Ga₂Te₅ in I4/m, No. 87; DFT-LDA; harmonic mean of the directional hole effective masses 0.436 m₀
CH₃N₃O₂S in P-1, No. 2, +2% uniaxial strain along [001]; r²SCAN+D3(BJ); CBM effective mass 4.84 m₀
CrPt2Cd in P4/mmm, on the lattice of CrPt2Ag; GGA-PBEsol; bulk modulus B_0 226 GPa
Si₂C₃ in Imma, No. 74; HSE06+D3(BJ); calculated bandgap 0.00 eV